DFT results

r²SCAN+rVV10 run on Nb₂CCl₂ [P3̄m1, No. 164] finished: density = 5.24 g/cm³, energy above competing phases = -20 meV/atom, cohesive energy = 6.03 eV/atom, states at Fermi level = 0.31 per eV per atom